Computed values

1. BiSbTe3, nanosheet, uniaxially strained in-plane by -0.75%, normal to a shortest lattice vector: PBE+D4 computed band gap 0.87 eV
2. Al2Y2ScN5 (space group C2/m, #12): PBE harmonic average of the effective mass of holes over crystal directions 0.442 m_e